Simulation summary

Crystal & Space group & System & Theory & Remark & Result & experiment \\
\hline
GaAlTeS & P3m1 & Bi substituting for Te, 1 in 9 & DFT-LDA & doubtful: it includes the strain energy of another functional's geometry & substitution energy 1.35 eV & - \\
Cu3Au-type NbIr3 & - & Co-for-Ir substitution, 8.33% Co & DFT-LDA & - & DOS within ~0.4 eV of E_F 0.496 states/eV per atom & - \\
Ru2PtGa3 & P4/mmm, #123 & neutral Pt vacancy, 24-atom cell & GGA-PBEsol & - & DOS within ~0.4 eV of E_F 0.540 states/eV per atom & - \\
Ti3AuAl2 & Cmmm, #65 & (100)-oriented surface, 5.8 Å film & HSE & - & DOS within ~0.2 eV of E_F 0.619 states/eV per atom & - \\
Pt3In2 & P6_3/mmc, #194 & Ga-for-Pt substitution, 1 in 24 & optB88-vdW & - & DOS within ~0.4 eV of E_F 0.269 states/eV per atom & - \\
ordered Ga2S1.5Te1.5 & Cm, #8 & - & r²SCAN+D3(BJ) & - & average interlayer distance d 9.854 Å & - \\
PrCu2Ge2 & I4/mmm, #139 & (100)-oriented surface, 4.1 Å film & r²SCAN & - & DOS within ~0.2 eV of E_F 0.894 states/eV per atom; spin polarization near the Fermi level 49.87 %; largest atomic spin magnetic moment 2.336 Bohr magnetons & - \\
LaCoSb2 & P4/nmm, #129 & (100)-oriented surface, 6.5 Å film & PBEsol+SOC & - & largest atomic spin magnetic moment 1.204 Bohr magnetons; maximum absolute local orbital moment 0.101 Bohr magnetons & - \\
tristrontium aluminate & I4/mmm, #139 & - & PBEsol+D3(BJ) & - & calculated min. direct gap 2.258 eV & Sr3Al2O6 (Pa-3): band gap = 6.3 eV \\
LaYMn4Si4 & P4/mmm, #123 & Zn-for-Mn substitution, 1 in 12 & MACE-MPA-0 (machine-learned potential) & - & substitution energy 0.53 eV & - \\
Fe2Ru3CoAl6 & Amm2, #38 & - & r²SCAN+rVV10 & doubtful: it includes the strain energy of another functional's geometry & ΔE_f -0.52 eV/atom & - \\
TiTa5W6 & Immm, #71 & (001)-oriented surface, 6.8 Å film & r²SCAN+SOC & - & DOS within ~0.2 eV of E_F 1.007 states/eV per atom & - \\
HfCoIn5 & P4/mmm, #123 & neutral Co-on-In antisite (12-fold site), 28-atom cell & HISS & - & DOS within ~0.4 eV of E_F 0.307 states/eV per atom; spin polarization near the Fermi level 3.35 %; total magnetic moment per cell 9.318 Bohr magnetons; largest atomic spin magnetic moment 2.019 Bohr magnetons & - \\
ordered Hf0.75Ti0.25SSe & Cm, #8 & freestanding sheet, 1 layer & rVV10 & - & electron affinity (EA) 5.52 eV & - \\
tungsten ditelluride & P-6m2, #187 & freestanding sheet, 3 layers & LDA+SOC & - & calculated bandgap 0.65 eV & WTe2 (1T'): band gap = 0.06 eV (monolayer, film, epitaxial, approximate, spin-orbit gap, STS and ARPES) \\
Ti4TaAl5 & P4/mmm, #123 & (110)-oriented surface, 7.9 Å film & GGA-PBEsol & - & work function 4.14 eV & - \\
CaCo3B2 & P6/mmm, #191 & - & r²SCAN & - & DOS within ~0.4 eV of E_F 0.374 states/eV per atom & - \\
lead sulfide & P2_1/m, #11 & (010)-oriented surface, 4.0 Å film & GGA-PBEsol & - & average nearest-neighbour interatomic distance 2.776 Å; extent of the slab's atomic coordinates along the surface normal 1.796 Å; minimum distance between any two atoms 2.766 Å & - \\
BaCa2As2O8 & R-3, #148 & neutral Ca vacancy, 26-atom cell & optB88-vdW & - & total magnetic moment per cell 2 Bohr magnetons; largest atomic spin magnetic moment 0.307 Bohr magnetons & - \\
Zr2InAl & Pmmm & - & SG4 & - & transverse wave speed c_T in a polycrystalline solid 2.828 km s⁻¹; Debye temperature derived from elastic moduli 345.2 K & - \\
PdAuAg6 & P-6m2, #187 & neutral Ag vacancy (site 2 of 2), 24-atom cell & HISS & - & DOS within ~0.4 eV of E_F 0.233 states/eV per atom & - \\
TiMnAl2 & P4/mmm & - & PBEsol+DMFT & - & largest screened d-shell local moment in the paramagnetic phase 2.754 Bohr magnetons; largest instantaneous d-shell moment m_inst 3.095 Bohr magnetons & - \\
BaGa5 & P6/mmm, #191 & (10-10)-oriented surface, 7.9 Å film & r²SCAN & doubtful & DOS within ~0.2 eV of E_F 0.275 states/eV per atom & - \\
Sr2Pb4O4Br3Cl & P1 & - & DFT-LDA & - & volume per atom 23.3 Å^3/atom & - \\